BeCu$_2$Cl$_4$ in #121; PBEsol; CBM effective mass 0.35 m_0
Cs3Li3Sb2 in R-3m; LDA; CBM effective mass 0.19 m_0
Sc$_2$InAuO$_6$ in #2; r2SCAN+D3(BJ); CBM effective mass 2.23 m_0
Rb$_2$K$_2$Sr$_3$CaSb$_4$ in #42; SG4; CBM effective mass 0.21 m_0